First-principles data

Compound & Space group & Case & Method & Remark & Result \\
\hline
added yttrium atom in amorphous SiO2 with OH/Si = 1/6 & - & q = +1 e, Fermi level in mid-gap, arithmetic mean over the global-minimum sites of the cells & r2SCAN & not checked against measurements; the glass is a bond-switching model & dissolution energy relative to bulk Y -3.65 eV; solution energy (atomic Y reference) -7.76 eV \\
an extra Ti atom in hydrogenated amorphous silicon carbonitride (SiCN:H) with 21% H & - & charge +2, Fermi level at mid-gap, mean over cells' lowest sites & HSE06 on r2SCAN geometries & not checked against measurements; the glass is a bond-switching model; the guest binds to a flaw of the glass in some cells & solution energy (atomic Ti reference) -5.29 eV \\
amorphous GeSe2 & - & one HCl molecule, at one cell's lowest site, centred 3.35 Å from the nearest atom of the undisturbed glass, closest contact H to Se 2.35 Å & r2SCAN on r2SCAN+rVV10 geometries & not checked against measurements; a learned potential made the glass & solution energy E_sol (gas-phase reference, negative = bound) -0.10 eV \\
Ti2AlC & P63/mmc & Mg on Ti's site & r2SCAN & not checked against measurements & heat of solution of magnesium (references: bulk Mg and bulk Ti) 2.51 eV \\
TiB2 & P6/mmm & Cl trapped at a vacancy of B, Cl next to 3 B and 6 Ti, including the vacancy's formation, Cl taken from HCl with release of H2, removed B referred to the pure element & RPBE on rescaled r2SCAN geometries & not checked against measurements & heat of solution without zero-point correction 9.80 eV; dissolution energy with r2SCAN zero-point correction 9.81 eV \\
a-GeO2 & - & one He atom, lowest-energy site in one cell, centered 3.21 Å from the nearest atom of the pristine glass, shortest contact He–O 3.21 Å & PBE0-D3(BJ) on r2SCAN+rVV10 geometries & not checked against measurements; a learned potential made the glass & solution energy E_sol (gas-phase reference, negative = bound) -0.04 eV \\
interstitial Si in amorphous NbN & - & starting positions at the largest voids, after relaxation, mean over sites & PBEsol on r2SCAN geometries & not checked against measurements; a learned potential made the glass; the glass settled further at some sites & dissolution energy relative to bulk Si 0.39 eV \\
RuTi & Pm-3m, no. 221 & Ir_{Ru} & PBEsol on r2SCAN geometries & not checked against measurements & heat of solution of iridium (references: bulk Ir and bulk Ru) -0.41 eV \\
Ta2N & P-31m, no. 162 & Fe_{N}, lowest of the nonequivalent sites, elemental-reference or zero-vacancy-energy bounds for the rich limits, equilibrium with other compounds disregarded & optB86b-vdW on r2SCAN geometries & not checked against measurements & Fe impurity formation energy in the Ta-rich limit, referenced to bulk Fe 3.01 eV; Fe impurity formation energy in the N-rich limit, referenced to bulk Fe 6.10 eV \\
RhSi & Pnma & Ru on Si's site, rich limits set by the pure elements or spontaneous vacancies, ignoring other compounds & r2SCAN & not checked against measurements & Ru impurity formation energy in the Rh-rich limit, referenced to bulk Ru 2.26 eV; Ru impurity formation energy in the Si-rich limit, referenced to bulk Ru 3.96 eV \\
V2AlC & P63/mmc, no. 194 & K_{Al} & RPBE on r2SCAN geometries & not checked against measurements & heat of solution of potassium (references: bulk K and bulk Al) 5.97 eV \\
Zr & P63/mmc, no. 194 & C_{i}, energetically favored site, carbon surrounded by 6 Zr, supplied by CH4 decomposition giving off H2 & r2SCAN+rVV10 on rescaled r2SCAN geometries & the same calculation in r2SCAN missed its lab check on heats of solution & heat of solution without zero-point correction -0.74 eV; dissolution energy with r2SCAN zero-point correction -1.31 eV \\